Relaxed structures from a DFT study of Cd on Al's site at the threading edge (a-type) dislocation in AlN (P63mc)

They can include metastable forms and reference structures, such as a clean host or a free molecule. Learned potentials proposed many of the starting structures, and made any amorphous part.

The defect in the dipole's cell (Al339CdN340, charge +1), relaxed in r2SCAN:
680
Lattice="26.4386 0 -0.0002 1.6211 26.9622 -0.0001 0 0 9.9566" pbc="T T T"
Al 21.03 19.053 0.044
N 8.998 9.057 1.828
N 22.231 16.193 1.846
N 23.611 18.937 1.833
N 18.896 0.194 1.897
N 22.174 0.153 1.901
N 25.465 0.238 1.898
N 2.351 0.407 1.896
N 15.566 0.381 1.896
N 5.672 0.583 1.897
N 12.249 0.574 1.897
N 8.962 0.663 1.899
N 20.555 2.819 1.894
N 23.792 2.824 1.895
N 0.622 2.918 1.896
N 17.304 2.907 1.896
N 3.937 3.086 1.898
N 13.998 3.089 1.898
N 7.296 3.295 1.901
N 10.645 3.302 1.901
N 18.997 5.521 1.892
N 22.179 5.473 1.89
N 25.369 5.508 1.892
N 2.155 5.626 1.897
N 15.789 5.647 1.898
N 5.449 5.841 1.906
N 12.502 5.87 1.907
N 8.993 6.252 1.932
N 20.66 8.185 1.883
N 23.728 8.169 1.882
N 17.617 8.295 1.884
N 26.788 8.253 1.882
N 3.354 8.437 1.88
N 14.632 8.484 1.881
N 6.235 8.725 1.858
N 11.765 8.761 1.856
N 22.205 10.87 1.875
N 25.195 10.911 1.874
N 19.225 10.964 1.878
N 1.707 11.091 1.876
N 16.293 11.167 1.88
N 4.61 11.347 1.872
N 13.388 11.391 1.872
N 7.501 11.609 1.86
N 10.493 11.623 1.859
N 20.741 13.612 1.871
N 23.694 13.56 1.865
N 26.616 13.74 1.872
N 17.843 13.86 1.882
N 3.079 13.999 1.875
N 14.922 14.056 1.877
N 6.003 14.221 1.87
N 11.992 14.246 1.871
N 8.997 14.305 1.869
N 25.114 16.359 1.862
N 19.392 16.553 1.888
N 1.551 16.655 1.877
N 16.455 16.728 1.88
N 4.489 16.862 1.875
N 13.505 16.898 1.876
N 7.484 16.973 1.874
N 10.504 16.984 1.875
N 21.043 19.243 1.904
N 26.376 19.298 1.873
N 18.074 19.381 1.885
N 2.885 19.495 1.877
N 15.09 19.545 1.879
N 5.913 19.619 1.879
N 12.049 19.646 1.88
N 8.98 19.671 1.879
N 24.047 21.766 1.903
N 27.379 22.028 1.892
N 16.859 22.138 1.889
N 4.173 22.198 1.889
N 7.367 22.301 1.887
N 10.538 22.327 1.886
N 13.697 22.272 1.887
N 22.138 24.423 1.917
N 25.491 24.504 1.903
N 18.752 24.638 1.896
N 2.398 24.702 1.895
N 15.438 24.836 1.892
N 5.693 24.868 1.893
N 8.949 24.963 1.892
N 12.184 24.953 1.892
N 19.971 22.003 1.983
Al 18.917 2.008 2.472
Al 22.173 1.964 2.474
Al 25.441 2.039 2.475
Al 2.308 2.198 2.476
Al 15.618 2.18 2.473
Al 5.643 2.38 2.476
Al 12.291 2.377 2.475
Al 8.97 2.473 2.476
Al 20.578 4.619 2.475
Al 23.779 4.622 2.476
Al 0.563 4.71 2.478
Al 17.37 4.707 2.477
Al 3.833 4.869 2.482
Al 14.11 4.878 2.48
Al 7.182 5.074 2.506
Al 10.755 5.09 2.499
Al 19.105 7.317 2.48
Al 22.189 7.268 2.478
Al 25.283 7.301 2.479
Al 1.917 7.415 2.482
Al 16.054 7.441 2.482
Al 4.92 7.604 2.483
Al 13.071 7.633 2.482
Al 7.755 7.901 2.484
Al 10.258 7.923 2.486
Al 20.69 9.974 2.479
Al 23.711 9.956 2.478
Al 26.722 10.044 2.479
Al 17.699 10.092 2.48
Al 3.241 10.235 2.478
Al 14.762 10.288 2.478
Al 6.142 10.506 2.476
Al 11.863 10.539 2.476
Al 9.001 10.759 2.478
Al 22.205 12.644 2.478
Al 19.228 12.749 2.48
Al 25.201 12.687 2.477
Al 1.702 12.883 2.476
Al 16.318 12.971 2.478
Al 4.608 13.137 2.475
Al 13.401 13.181 2.476
Al 7.519 13.363 2.478
Al 10.482 13.376 2.478
Al 23.714 15.313 2.476
Al 20.724 15.375 2.482
Al 26.632 15.52 2.475
Al 17.859 15.663 2.481
Al 3.083 15.792 2.476
Al 14.93 15.849 2.477
Al 6.015 15.996 2.477
Al 11.983 16.021 2.476
Al 8.997 16.076 2.477
Al 22.238 17.902 2.473
Al 25.09 18.119 2.468
Al 1.479 18.449 2.476
Al 19.491 18.37 2.489
Al 16.531 18.52 2.477
Al 4.435 18.647 2.475
Al 13.542 18.684 2.474
Al 7.461 18.754 2.474
Al 10.509 18.766 2.474
Al 22.734 20.453 2.472
Al 25.853 21.033 2.461
Al 18.359 21.148 2.457
Al 2.62 21.266 2.467
Al 15.235 21.331 2.462
Al 5.802 21.4 2.47
Al 12.102 21.432 2.471
Al 8.96 21.456 2.471
Al 23.849 23.589 2.469
Al 20.386 23.751 2.487
Al 27.222 23.81 2.47
Al 17.036 23.922 2.458
Al 4.087 23.982 2.471
Al 7.341 24.09 2.471
Al 10.562 24.117 2.471
Al 13.78 24.061 2.468
Al 22.153 26.27 2.471
Al 25.456 26.319 2.472
Al 18.811 26.447 2.458
Al 2.346 26.492 2.473
Al 15.49 26.631 2.469
Al 5.665 26.659 2.472
Al 8.951 26.76 2.472
Al 12.209 26.751 2.472
N 7.731 7.824 4.343
N 10.281 7.839 4.343
N 9.003 10.726 4.334
N 23.721 15.291 4.35
N 22.23 17.855 4.329
N 25.077 18.105 4.338
N 18.914 2.031 4.385
N 22.172 1.982 4.385
N 25.444 2.064 4.384
N 2.313 2.23 4.385
N 15.613 2.212 4.384
N 5.652 2.414 4.391
N 12.284 2.408 4.39
N 8.971 2.5 4.391
N 20.579 4.632 4.38
N 23.779 4.636 4.38
N 0.563 4.729 4.381
N 17.371 4.723 4.382
N 3.836 4.896 4.387
N 14.109 4.902 4.387
N 7.216 5.121 4.397
N 10.733 5.129 4.396
N 19.108 7.315 4.372
N 22.19 7.269 4.372
N 25.281 7.303 4.371
N 1.91 7.41 4.37
N 16.063 7.432 4.37
N 4.902 7.583 4.363
N 13.092 7.608 4.363
N 23.713 9.949 4.366
N 20.686 9.965 4.367
N 26.729 10.031 4.366
N 17.692 10.074 4.368
N 3.251 10.214 4.366
N 14.756 10.265 4.368
N 6.15 10.477 4.357
N 11.858 10.509 4.356
N 22.203 12.632 4.362
N 19.213 12.728 4.365
N 25.213 12.671 4.36
N 1.719 12.862 4.364
N 16.305 12.948 4.369
N 4.625 13.114 4.363
N 13.388 13.158 4.364
N 7.53 13.34 4.353
N 10.475 13.354 4.353
N 20.708 15.348 4.358
N 26.643 15.503 4.359
N 17.853 15.643 4.371
N 3.095 15.771 4.365
N 14.923 15.832 4.368
N 6.024 15.98 4.362
N 11.977 16.006 4.362
N 8.998 16.063 4.361
N 19.5 18.343 4.377
N 1.469 18.431 4.366
N 16.543 18.514 4.371
N 4.431 18.638 4.369
N 7.459 18.749 4.368
N 13.544 18.675 4.369
N 10.508 18.76 4.368
N 22.641 20.535 4.387
N 25.815 21.04 4.392
N 18.399 21.163 4.38
N 2.604 21.273 4.383
N 15.246 21.333 4.372
N 5.795 21.409 4.378
N 12.105 21.437 4.375
N 8.959 21.463 4.376
N 23.844 23.601 4.395
N 20.375 23.757 4.404
N 27.217 23.831 4.387
N 17.038 23.947 4.379
N 4.085 24.005 4.383
N 7.342 24.109 4.381
N 10.563 24.133 4.38
N 13.782 24.077 4.381
N 22.144 26.283 4.391
N 25.456 26.342 4.388
N 2.348 26.523 4.385
N 18.806 26.489 4.374
N 5.669 26.69 4.385
N 15.486 26.661 4.384
N 8.953 26.785 4.385
N 12.208 26.775 4.385
Al 5.434 5.845 4.944
Al 12.521 5.871 4.941
Al 8.993 6.283 4.865
Al 18.891 0.228 4.962
Al 22.172 0.177 4.961
Al 25.468 0.268 4.962
Al 2.354 0.437 4.963
Al 15.559 0.419 4.96
Al 5.675 0.606 4.961
Al 12.246 0.597 4.96
Al 8.963 0.68 4.96
Al 20.555 2.84 4.962
Al 23.792 2.845 4.962
Al 0.621 2.943 4.961
Al 17.304 2.931 4.96
Al 3.935 3.111 4.96
Al 13.999 3.113 4.959
Al 7.297 3.318 4.955
Al 10.645 3.323 4.954
Al 19.003 5.53 4.961
Al 22.18 5.484 4.962
Al 25.364 5.52 4.961
Al 2.143 5.637 4.958
Al 15.802 5.655 4.957
Al 20.661 8.182 4.965
Al 23.727 8.167 4.965
Al 26.784 8.248 4.965
Al 17.621 8.286 4.965
Al 3.347 8.426 4.966
Al 14.642 8.47 4.965
Al 6.236 8.703 4.96
Al 11.765 8.737 4.959
Al 9 9.01 4.955
Al 19.218 10.948 4.968
Al 22.204 10.858 4.968
Al 25.202 10.898 4.967
Al 1.716 11.074 4.966
Al 16.285 11.147 4.965
Al 4.622 11.328 4.964
Al 13.38 11.371 4.965
Al 7.513 11.586 4.964
Al 10.485 11.601 4.965
Al 23.702 13.54 4.969
Al 20.729 13.589 4.971
Al 26.631 13.722 4.965
Al 17.829 13.836 4.966
Al 3.097 13.977 4.964
Al 14.908 14.037 4.966
Al 6.018 14.203 4.965
Al 11.981 14.229 4.966
Al 8.998 14.292 4.964
Al 22.23 16.16 4.97
Al 25.118 16.341 4.965
Al 19.385 16.518 4.969
Al 1.562 16.633 4.965
Al 16.448 16.714 4.97
Al 4.498 16.846 4.967
Al 13.497 16.884 4.968
Al 7.488 16.964 4.966
Al 10.502 16.975 4.966
Al 23.573 18.917 4.956
Al 21.081 19.131 4.983
Al 26.351 19.274 4.969
Al 18.092 19.371 4.98
Al 2.873 19.484 4.97
Al 15.094 19.537 4.97
Al 5.91 19.616 4.967
Al 12.05 19.642 4.966
Al 8.98 19.67 4.966
Al 24.042 21.781 4.963
Al 27.371 22.042 4.966
Al 4.17 22.212 4.965
Al 16.843 22.157 4.968
Al 7.367 22.313 4.964
Al 10.54 22.335 4.964
Al 13.7 22.278 4.964
Al 22.148 24.458 4.969
Al 25.496 24.535 4.964
Al 2.399 24.73 4.964
Al 18.709 24.719 4.967
Al 5.696 24.89 4.963
Al 15.43 24.862 4.963
Al 8.95 24.979 4.962
Al 12.183 24.968 4.962
Al 19.854 22.112 5.07
N 6.235 8.725 6.836
N 11.765 8.762 6.834
N 8.998 9.057 6.806
N 7.501 11.609 6.838
N 10.493 11.623 6.838
N 20.741 13.612 6.849
N 23.694 13.56 6.844
N 6.003 14.221 6.849
N 11.993 14.246 6.849
N 8.997 14.305 6.847
N 22.232 16.193 6.827
N 25.112 16.36 6.841
N 23.606 18.942 6.817
N 18.081 19.385 6.847
N 18.893 0.195 6.88
N 22.172 0.153 6.874
N 25.464 0.238 6.875
N 2.351 0.407 6.874
N 15.563 0.388 6.873
N 5.672 0.583 6.875
N 12.248 0.576 6.875
N 8.962 0.663 6.877
N 20.554 2.82 6.873
N 23.792 2.824 6.872
N 0.622 2.918 6.874
N 17.304 2.909 6.874
N 3.937 3.086 6.876
N 13.997 3.091 6.876
N 7.296 3.295 6.879
N 10.645 3.303 6.88
N 18.997 5.521 6.87
N 22.179 5.473 6.869
N 25.369 5.508 6.87
N 2.155 5.626 6.875
N 15.789 5.648 6.876
N 5.449 5.841 6.885
N 12.502 5.87 6.885
N 8.993 6.253 6.91
N 20.66 8.185 6.861
N 23.728 8.169 6.861
N 17.617 8.295 6.862
N 26.788 8.253 6.861
N 3.354 8.437 6.858
N 14.633 8.484 6.859
N 22.205 10.87 6.853
N 25.195 10.91 6.853
N 19.225 10.965 6.856
N 1.706 11.091 6.855
N 16.293 11.168 6.858
N 4.61 11.347 6.851
N 13.388 11.391 6.85
N 26.616 13.741 6.85
N 17.844 13.861 6.859
N 3.079 13.999 6.854
N 14.922 14.057 6.855
N 19.395 16.555 6.863
N 1.55 16.656 6.854
N 16.457 16.732 6.856
N 4.488 16.862 6.853
N 13.506 16.899 6.855
N 7.484 16.973 6.853
N 10.504 16.984 6.853
N 21.054 19.256 6.865
N 26.37 19.298 6.851
N 2.882 19.495 6.856
N 15.093 19.548 6.86
N 5.912 19.619 6.857
N 12.05 19.646 6.858
N 8.98 19.671 6.858
N 24.045 21.767 6.882
N 19.961 22.017 6.872
N 27.377 22.026 6.872
N 16.847 22.144 6.855
N 4.172 22.198 6.867
N 7.367 22.301 6.865
N 10.538 22.327 6.864
N 13.697 22.271 6.864
N 22.148 24.425 6.875
N 25.491 24.504 6.881
N 2.397 24.701 6.873
N 18.722 24.669 6.864
N 15.433 24.839 6.871
N 5.693 24.867 6.871
N 8.948 24.962 6.871
N 12.182 24.953 6.871
Al 22.235 17.901 7.448
Al 22.691 20.469 7.414
Al 25.843 21.036 7.438
Al 2.618 21.266 7.446
Al 5.801 21.4 7.448
Al 12.102 21.432 7.45
Al 8.96 21.455 7.45
Al 23.846 23.59 7.446
Al 27.221 23.81 7.448
Al 17.031 23.924 7.449
Al 4.086 23.982 7.449
Al 7.341 24.089 7.45
Al 10.561 24.117 7.45
Al 13.778 24.06 7.449
Al 25.455 26.319 7.449
Al 18.917 2.01 7.453
Al 22.173 1.964 7.452
Al 25.441 2.04 7.452
Al 2.308 2.198 7.454
Al 15.616 2.183 7.454
Al 5.643 2.38 7.455
Al 12.291 2.378 7.454
Al 8.97 2.473 7.455
Al 20.578 4.62 7.455
Al 23.779 4.622 7.454
Al 0.563 4.71 7.456
Al 17.37 4.708 7.455
Al 3.833 4.869 7.46
Al 14.109 4.879 7.459
Al 7.181 5.074 7.484
Al 10.755 5.09 7.478
Al 19.105 7.317 7.458
Al 22.189 7.268 7.457
Al 25.283 7.301 7.458
Al 1.917 7.415 7.46
Al 16.054 7.442 7.46
Al 4.92 7.604 7.462
Al 13.071 7.633 7.46
Al 7.755 7.901 7.462
Al 10.258 7.923 7.463
Al 20.69 9.974 7.458
Al 23.711 9.956 7.457
Al 26.722 10.043 7.457
Al 17.699 10.092 7.458
Al 3.241 10.235 7.457
Al 14.762 10.288 7.456
Al 6.142 10.506 7.454
Al 11.863 10.539 7.454
Al 9.001 10.759 7.456
Al 22.205 12.644 7.456
Al 19.228 12.749 7.458
Al 25.201 12.687 7.455
Al 1.701 12.883 7.454
Al 16.318 12.971 7.455
Al 4.607 13.138 7.454
Al 13.401 13.181 7.454
Al 7.519 13.363 7.456
Al 10.482 13.377 7.456
Al 23.714 15.312 7.455
Al 20.723 15.374 7.46
Al 26.632 15.52 7.453
Al 17.859 15.665 7.456
Al 3.083 15.792 7.454
Al 14.931 15.851 7.455
Al 6.015 15.997 7.455
Al 11.984 16.022 7.455
Al 8.997 16.076 7.455
Al 25.085 18.119 7.452
Al 1.475 18.449 7.454
Al 19.493 18.371 7.456
Al 16.537 18.524 7.458
Al 4.434 18.647 7.453
Al 13.543 18.685 7.454
Al 7.46 18.754 7.453
Al 10.509 18.766 7.453
Al 18.366 21.157 7.459
Al 15.236 21.334 7.454
Al 20.375 23.755 7.451
Al 22.153 26.267 7.453
Al 2.345 26.492 7.451
Al 18.805 26.455 7.461
Al 15.489 26.634 7.45
Al 5.664 26.659 7.451
Al 8.951 26.76 7.451
Al 12.208 26.751 7.45
N 25.282 7.304 9.349
N 1.91 7.411 9.348
N 16.063 7.431 9.349
N 4.903 7.583 9.341
N 13.091 7.607 9.341
N 7.731 7.824 9.321
N 10.28 7.839 9.321
N 23.714 9.949 9.344
N 20.686 9.964 9.345
N 26.729 10.031 9.344
N 17.691 10.073 9.346
N 3.251 10.214 9.344
N 14.755 10.263 9.346
N 6.15 10.477 9.335
N 11.857 10.508 9.334
N 9.002 10.726 9.312
N 22.203 12.632 9.34
N 19.212 12.726 9.343
N 25.212 12.672 9.338
N 1.718 12.864 9.342
N 16.302 12.943 9.346
N 4.624 13.114 9.341
N 13.386 13.155 9.342
N 7.529 13.34 9.331
N 10.474 13.354 9.331
N 20.706 15.345 9.336
N 23.72 15.292 9.328
N 26.64 15.506 9.337
N 17.843 15.629 9.347
N 3.093 15.772 9.343
N 14.915 15.824 9.345
N 6.023 15.981 9.34
N 11.974 16.005 9.341
N 8.996 16.063 9.339
N 22.221 17.858 9.305
N 25.062 18.113 9.319
N 19.471 18.308 9.349
N 1.463 18.432 9.344
N 4.429 18.638 9.347
N 7.458 18.749 9.346
N 13.538 18.674 9.348
N 10.506 18.761 9.346
N 22.625 20.572 9.348
N 18.288 21.079 9.319
N 20.435 23.931 9.32
N 18.913 2.033 9.364
N 22.18 1.994 9.363
N 25.446 2.067 9.362
N 2.313 2.23 9.364
N 15.612 2.21 9.365
N 5.652 2.414 9.369
N 12.284 2.407 9.369
N 8.971 2.5 9.37
N 20.579 4.633 9.358
N 23.781 4.64 9.358
N 0.564 4.731 9.36
N 17.37 4.723 9.361
N 3.836 4.896 9.365
N 14.109 4.901 9.366
N 7.216 5.121 9.375
N 10.733 5.128 9.375
N 19.107 7.315 9.35
N 22.19 7.27 9.35
N 16.521 18.487 9.35
N 25.81 21.043 9.371
N 2.603 21.273 9.361
N 15.236 21.337 9.36
N 5.795 21.409 9.356
N 12.102 21.438 9.354
N 8.958 21.463 9.354
N 23.847 23.616 9.377
N 27.217 23.833 9.365
N 17.049 23.94 9.364
N 4.085 24.005 9.361
N 7.342 24.109 9.359
N 10.563 24.134 9.359
N 13.783 24.078 9.36
N 22.174 26.324 9.371
N 25.462 26.349 9.366
N 2.349 26.524 9.363
N 18.799 26.483 9.371
N 5.669 26.69 9.364
N 15.487 26.658 9.364
N 8.953 26.785 9.363
N 12.208 26.775 9.363
Al 8.993 6.282 9.844
Cd 20.405 21.777 9.772
Al 18.893 0.223 9.933
Al 22.184 0.193 9.941
Al 25.471 0.271 9.94
Al 2.354 0.438 9.941
Al 15.562 0.41 9.939
Al 5.675 0.606 9.939
Al 12.248 0.594 9.938
Al 8.963 0.68 9.938
Al 20.556 2.84 9.939
Al 0.623 2.944 9.94
Al 17.304 2.929 9.938
Al 23.796 2.85 9.94
Al 3.936 3.111 9.939
Al 13.999 3.111 9.938
Al 7.298 3.318 9.933
Al 10.645 3.322 9.933
Al 19.003 5.529 9.939
Al 22.18 5.484 9.94
Al 25.365 5.522 9.939
Al 2.144 5.638 9.936
Al 15.802 5.655 9.935
Al 5.434 5.845 9.922
Al 12.521 5.87 9.92
Al 20.661 8.181 9.943
Al 23.727 8.168 9.943
Al 26.785 8.249 9.943
Al 17.621 8.285 9.943
Al 3.347 8.426 9.944
Al 14.641 8.469 9.943
Al 6.236 8.703 9.938
Al 11.764 8.736 9.938
Al 9 9.01 9.933
Al 19.217 10.947 9.946
Al 22.204 10.858 9.946
Al 25.202 10.899 9.945
Al 1.716 11.075 9.944
Al 16.284 11.145 9.944
Al 4.621 11.328 9.942
Al 13.379 11.37 9.943
Al 7.513 11.586 9.943
Al 10.484 11.6 9.943
Al 23.701 13.541 9.948
Al 20.728 13.586 9.95
Al 26.63 13.724 9.944
Al 17.825 13.828 9.945
Al 3.097 13.978 9.942
Al 14.905 14.032 9.945
Al 6.018 14.203 9.943
Al 11.98 14.228 9.943
Al 8.998 14.292 9.942
Al 22.228 16.158 9.948
Al 25.114 16.346 9.944
Al 19.371 16.496 9.949
Al 1.56 16.634 9.944
Al 16.439 16.702 9.948
Al 4.497 16.846 9.945
Al 13.495 16.883 9.945
Al 7.487 16.964 9.944
Al 10.5 16.975 9.944
Al 23.554 18.934 9.932
Al 26.345 19.275 9.949
Al 2.87 19.483 9.948
Al 15.091 19.537 9.943
Al 5.908 19.616 9.946
Al 12.048 19.643 9.944
Al 8.978 19.67 9.944
Al 24.05 21.799 9.938
Al 27.371 22.043 9.943
Al 16.882 22.136 9.938
Al 4.169 22.212 9.944
Al 7.366 22.313 9.943
Al 10.539 22.336 9.942
Al 13.7 22.278 9.942
Al 22.141 24.501 9.937
Al 25.498 24.542 9.941
Al 2.4 24.731 9.942
Al 18.77 24.663 9.931
Al 5.696 24.891 9.942
Al 15.443 24.853 9.938
Al 8.95 24.979 9.941
Al 12.185 24.968 9.94
Al 18.066 19.358 9.952
